Calculated properties

Calculations on Nb2O5 (P-1) with r2SCANh yield a calculated largest gap near EF of 3.537 eV and a calculated highest occupied to lowest unoccupied eigenvalue gap of 3.537 eV. Measurements on Nb2O5 (amorphous) find a band gap of 3.4 eV. Calculations on Sr2Ni4GeSi(10-10) surface (P-3m1) (3.5 Å thick) with DFT-r2SCAN yield a surface energy σ of 1.6 J m-2. Calculations on the (11-20) surface of SnSi3CGe3 (R3m) (7.6 Å film) with DFT-HSE06 yield a calculated smallest direct gap of 0.520 eV. Calculations on the neutral Zn(Au) defect in RuAuZn2 (P4/mmm) (32-atom cell, chemical potentials of the pure elements) with DFT-PBEsol yield a formation enthalpy of 0.0 eV. With rVV10, we obtain for U4ReOsAl6 (P-3m1) (remark: doubtful: the cells may differ in a second way, such as a distortion that only some of them made, so their differences needn't come from the stated change) a total magnetic moment per atom of 0.7 μB/atom. Calculations on Rb2CuTaSe4(010) surface (Fddd) (17.3 Å thick) with DFT-PBEsol yield an IP of 4.4 eV. With DFT-r2SCAN, we obtain for Fe substituting for Ru (site 2 of 2) in RuCu3O6 (R-3) (1 in 4) a DOS within ~0.4 eV of EF of 0.402 states/eV per atom, a spin polarization near EF of -20.04 %, a net magnetic moment of the simulation cell (spin only) of 3.953 μB and a largest atomic spin magnetic moment of 2.172 μB. Calculations on the Ti(Cr) defect in AlB2-type CrB2 (P6/mmm) (substituted fraction x = 1/8) with PBEsol+SOC yield a DOS within ~0.4 eV of EF of 0.638 states/eV per atom, a net magnetic moment of the simulation cell (spin only) of 7.924 μB, a largest atomic spin magnetic moment of 1.305 μB and a maximum on-site orbital magnetic moment (absolute value) of 0.025 μB.